## low-density a-InGaZnO₄ model with ρ = 5.53 g·cm⁻³, Zn atom (with a share of the trapped electrons; neighbours O at 1.93 and 1.97 Å; nearest metal Ga at 2.34 Å; 1.66 Å from the defect) at an O vacancy (charge 0; the missing O was bonded to 2 Ga and 3 Zn; nearest metals Zn at 1.7 Å, Ga at 1.7 Å, Ga at 2.3 Å, Zn at 2.4 Å and Zn at 2.5 Å)
LAK ΔSCF on r2SCAN geometries results
remark: not checked against measurements; a learned potential made the glass
core-electron binding energy shift ΔCEBE of Zn 2p from the Zn mean in the defect-free film: 0.53 eV

## SiOCH, modeled as methylated amorphous SiO₂ with 2.8 Si-CH₃ and 1.4 OH per nm², H2 adsorbed on a full inhibitor layer of pivalic acid (bound by tBuCOOH + OH* → C5H9O2* + H2O; 0.7 per nm²), slab cell with a surface area of 1.45 nm²
transition-state theory on HSE06-D3(BJ)//r2SCAN+rVV10 results
remark: r2SCAN+rVV10 missed its lab check on layers' densities and losses; one patch of a glass that a learned potential made; the slab may have a lower form
E_a(molecular desorption, 250 °C) in the Arrhenius rate law: 0.02 eV
log10 k_des (k_des in s⁻¹) for desorption of the intact molecule at 150 °C: 11.7
log10 k_des (k_des in s⁻¹) for desorption of the intact molecule at 250 °C: 11.7
log10 k_des (k_des in s⁻¹) for desorption of the intact molecule at 350 °C: 11.8
log10 k_des (k_des in s⁻¹) for desorption of the intact molecule at 450 °C: 11.8